When Cs<sub>2</sub>RbPbBr<sub>5</sub> in Immm, no. 71 is calculated with r²SCAN+rVV10, the E(VB) − E(VB−1) is 1.08 eV.
We ran r²SCAN on NaSmP<sub>2</sub>S<sub>6</sub> in P2<sub>1</sub>/c, no. 14 and found that its E(VB) − E(VB−1) is 0.00 eV.
When MoOF<sub>4</sub> in P2<sub>1</sub>/c, no. 14 is calculated with r²SCAN+rVV10, the E(VB) − E(VB−1) is 0.00 eV.
When FrNa<sub>5</sub>P<sub>2</sub> in Immm, no. 71 is calculated with r²SCAN+rVV10, the E(VB) − E(VB−1) is 0.00 eV.
When MgCuP in P4/nmm, no. 129 is calculated with r²SCAN, the E(VB) − E(VB−1) is 0.00 eV.
We ran r²SCAN on PrNdNb<sub>2</sub>O<sub>8</sub> in I-4, no. 82 and found that its E(VB) − E(VB−1) is 0.00 eV.
We ran r²SCAN on La<sub>3</sub>Ta<sub>2</sub>N<sub>5</sub>S<sub>2</sub> in I4/mmm, no. 139 and found that its E(VB) − E(VB−1) is 0.00 eV.
When Rb<sub>4</sub>Au<sub>2</sub>BiP in Amm2, no. 38 is calculated with r²SCAN+rVV10, the E(VB) − E(VB−1) is 0.65 eV.
When K<sub>6</sub>IBr<sub>3</sub>Cl<sub>2</sub> in C2/m, no. 12 is calculated with r²SCAN+rVV10, the E(VB) − E(VB−1) is 0.11 eV.
We ran r²SCAN+rVV10 on RbSnSeS<sub>2</sub> in P-1, no. 2 and found that its E(VB) − E(VB−1) is 0.33 eV.
When K2Tc3Se6 in C2/c is calculated with r²SCAN, the E(VB) − E(VB−1) is 0.00 eV.
We ran r²SCAN on K2UO4 in I4/mmm and found that its E(VB) − E(VB−1) is 0.24 eV.
When C12H26Br2N2O2 in P-1 is calculated with r²SCAN+rVV10, the E(VB) − E(VB−1) is 0.01 eV.
We ran r²SCAN on Ca<sub>3</sub>Ir(CN)<sub>3</sub> in P6<sub>3</sub>/m, no. 176 and found that its E(VB) − E(VB−1) is 0.00 eV.
When Na<sub>2</sub>HfGeTe<sub>4</sub> in P2/m, no. 10 is calculated with r²SCAN+rVV10, the E(VB) − E(VB−1) is 0.37 eV.
When ordered Mg<sub>0.25</sub>Hg<sub>0.75</sub>Se in I-42m, no. 121 is calculated with r²SCAN+rVV10, the E(VB) − E(VB−1) is 0.00 eV.